DFT results

An In atom (bonded to 6 O; to 5 O without the defect; 2.73 Å from the defect) at interstitial H (charge -1; as a hydroxyl; nearest metals In at 2.7 Å, In at 2.8 Å, Ga at 3.2 Å, In at 3.5 Å and Zn at 3.5 Å) in InGaZnO4 quenched into the amorphous state at 270 K ps⁻¹ was studied in LAK on r2SCAN geometries (remark: such values missed their lab check, which had only other elements; a learned potential made the glass; it may ionize in a larger cell; metals trap two of the electrons, and in HSE06 such forms are almost never as stable as charge +1), where its indium-115 quadrupolar coupling C_Q equals 225 MHz.